Simulation summary

Compound  Symmetry  Theory  Result
tetragonal In3Sn intermetallic  I4/mmm, no. 139  r2SCAN meta-GGA  average In Bader charge 0.05 e; average Sn Bader charge -0.16 e
monoclinic CuSeF  P2/m, no. 10  r2SCAN meta-GGA  average Cu Bader charge 0.89 e; average Se Bader charge -0.14 e; average F Bader charge -0.75 e
Ba3In7Sn4  C2/m  r2SCAN meta-GGA  average Ba Bader charge 1.23 e; average In Bader charge -0.14 e; average Sn Bader charge -0.67 e
trigonal neptunium americium oxide (Np2AmO6)  P-3m1, no. 164  r2SCAN+U  average Np Bader charge 2.59 e; average Am Bader charge 2.32 e; average O Bader charge -1.25 e
orthorhombic Sr3Cu4 intermetallic  Cmcm, no. 63  r2SCAN meta-GGA  average Sr Bader charge 1.21 e; average Cu Bader charge -0.91 e
rhombohedral sodium thallium lead bromide (NaTlPb2Br6)  R3, no. 146  r2SCAN+rVV10  average Na Bader charge 0.88 e; average Tl Bader charge 0.69 e; average Pb Bader charge 1.22 e; average Br Bader charge -0.67 e
monoclinic sodium europium telluride (NaEu2Te3)  C2/c, no. 15  r2SCAN+rVV10  average Na Bader charge 0.85 e; average Eu Bader charge 1.54 e; average Te Bader charge -1.31 e
rhombohedral Ca3Pt7Cu2 intermetallic  R-3m, no. 166  r2SCAN meta-GGA  average Ca Bader charge 1.45 e; average Pt Bader charge -0.67 e; average Cu Bader charge 0.18 e
C14H14N8S4  P21/c  r2SCAN+rVV10  average C Bader charge 0.32 e; average H Bader charge 0.26 e; average N Bader charge -1.08 e; average S Bader charge 0.12 e
trigonal AlSrIO6  P-31c, no. 163  r2SCAN meta-GGA  average Sr Bader charge 1.72 e; average Al Bader charge 2.59 e; average I Bader charge 3.66 e; average O Bader charge -1.33 e
monoclinic Sr3Mg7Ga4 intermetallic  C2/m, no. 12  r2SCAN meta-GGA  average Sr Bader charge 1.28 e; average Mg Bader charge 1.07 e; average Ga Bader charge -2.83 e
orthorhombic lanthanum iron palladium silicide (La2FePdSi4)  Amm2, no. 38  r2SCAN meta-GGA  average La Bader charge 1.47 e; average Fe Bader charge 0.03 e; average Pd Bader charge -0.96 e; average Si Bader charge -0.50 e